Calculated properties

Compound & Symmetry & Theory & Lattice constant a [Å] & Lattice constant c [Å] & Density [g/cm³] & Mean distance to the nearest neighbour [Å] & Shortest distance from N to its first shell of neighbours [Å] & Longest distance from N to its first shell of neighbours [Å] \\
\hline
YAlGa$_2$N$_4$ & I$\bar{4}$ & r2SCAN & 4.692 & 9.172 & 5.121 & 1.970 & 1.916 & 2.217 \\